Calculated properties

## SrCuScTe3 (#63)
HSE results
theoretical direct gap Eg^dir: 1.21 eV

## Cd2PI (#122)
HSE results
theoretical direct gap Eg^dir: 2.02 eV